Calculated properties

compound & space group & system & method & remark & result \\
\hline
CoNiGe4 & Fmmm & Al substituting for Ge, 1 in 16 & GGA-PBEsol & - & density of states within about 0.4 eV of the Fermi level 0.389 states/eV per atom \\
trigonal neptunium trihydride (NpH$_{3}$) & P$\bar{3}$m1 & substitutional Sr on the Np site, 1 in every 12 substituted & LDA & - & density of states within about 0.4 eV of the Fermi level 1.218 states/eV per atom; spin polarisation near the Fermi level 7.43 %; net spin moment of the cell 4.191 μB; largest spin moment on one atom 2.785 μB \\
tetragonal La$_{8}$GeSe$_{7}$ & I4/mmm & - & SG4 & - & density of states within about 0.4 eV of the Fermi level 0.550 states/eV per atom \\
tetragonal NbRu$_{5}$NiAl$_{5}$ & I$\bar{4}$m2 & neutral missing Ru atom (next to 6 Al, 2 Nb and 6 Ru), supercell of 24 atoms & HSE06 & - & density of states within about 0.4 eV of the Fermi level 0.218 states/eV per atom \\
rhombohedral AgTlO$_{2}$ & R$\bar{3}$m & substitutional Au on the Ag site, 25% Au doping & GGA-PBEsol & - & density of states within about 0.4 eV of the Fermi level 0.290 states/eV per atom \\
tetragonal Pd$_{2}$AuGa$_{2}$ & P4/mbm & substitutional Zn on the Au site, 1 in every 6 substituted & GGA-PBEsol & doubtful & density of states within about 0.4 eV of the Fermi level 0.270 states/eV per atom \\
L12 TiIr$_{3}$ & - & substitutional In on the Ir site, 1 in every 24 substituted & AM05 & - & density of states within about 0.4 eV of the Fermi level 0.691 states/eV per atom \\
tetragonal RhIn$_{6}$ & P4/mmm & neutral missing In atom (site 1 of 3), supercell of 28 atoms & v2-sregTM & - & density of states within about 0.4 eV of the Fermi level 0.485 states/eV per atom \\
tetragonal ZrTiN$_{2}$ & P4mm & neutral Zr antisite on the Ti site (site 3 of 3), supercell of 48 atoms & HISS & - & density of states within about 0.4 eV of the Fermi level 0.306 states/eV per atom \\
Mo2Ru4CuAl & R-3m & neutral Mo-on-Ru antisite (8-fold site), 32-atom cell & HSE12 & - & density of states within about 0.4 eV of the Fermi level 0.232 states/eV per atom \\
tetragonal ZrIrGa$_{5}$ & P4/mmm & substitutional Ge on the Ga site (12-fold site), 1 in every 20 substituted & LDA & - & density of states within about 0.4 eV of the Fermi level 0.382 states/eV per atom \\
C14 TaCo$_{2}$ & - & substitutional As on the Co site (site 2 of 2), 1 in every 24 substituted & r²SCAN & - & density of states within about 0.4 eV of the Fermi level 1.167 states/eV per atom; spin polarisation near the Fermi level -16.82 %; net spin moment of the cell 37.87 μB; largest spin moment on one atom 1.701 μB \\